dissociative electron ionisation of an isolated GaCl₂(NSi₂H₆) molecule giving neutral GaCl(NSi₂H₆), Cl⁺ and 2 outgoing electrons by CCSD(T)//ωB97X-D3(BJ) (remark: not checked against measurements) => thermochemical threshold energy at 0 K 17.20 eV
gas-phase DI channel e⁻ + HfOF → 2e⁻ + HfF⁺ + O by CCSD(T)//ωB97X-D3(BJ) (remark: not checked against measurements) => thermochemical threshold energy at 0 K 14.42 eV
polar dissociation of an isolated CH₃CHF₂ molecule to CHF₂⁺ and CH₃⁻ by electron impact, parent molecule: 1,1-difluoroethane by r²SCAN-D4//ωB97X-D3(BJ) (remark: not checked against measurements) => thermochemical threshold energy at 0 K 12.72 eV
the gas-phase dissociative electron attachment e⁻ + Te(iPr)Cl → Te(iPr) + Cl⁻ by B2GP-PLYP-D3(BJ)//ωB97X-D3(BJ) (remark: not checked against measurements; a structure keeps a stray imaginary mode) => thermochemical threshold energy at 0 K -0.88 eV